| crystal | symmetry | system | method | remark | theoretical minimum vertical band gap [eV] | hole conductivity effective mass (directional harmonic mean) [m₀] |
|---|---|---|---|---|---|---|
| C22H12S2 | P2_1, No. 4 | applied [010]–[100] shear of +3% | HSE06+D3(BJ) | doubtful: the cells may differ in a second way, such as a distortion that only some of them made, so their differences needn't come from the stated change | 2.009 | 1.467 |